Computed values

| Formula | Space group | Case | Functional | Density of states within about 0.2 eV of the Fermi level [states/eV per atom] |
|---|---|---|---|---|
| Ca<sub>3</sub>N<sub>3</sub>P | P4/mmm | in the unit cell of Ca<sub>3</sub>BN<sub>3</sub> | PBEsol | 0.453 |